Computed values

| Compound | System | Functional | Remark | Zero-point correction to ΔE_rxn, to the separated products [eV] |
|---|---|---|---|---|
| otherwise clean Si(001)-2×1 | reaction Br* + H* → HBr(g) (recombinative desorption) at facing atoms of two dimer rows (Ge-Br and Ge-H), 2.36 nm² cell | r2SCAN+rVV10 | a bare dimer is flat rather than buckled in some state; a state with two lone dangling bonds may have a lower, spin-polarized form | -0.08 |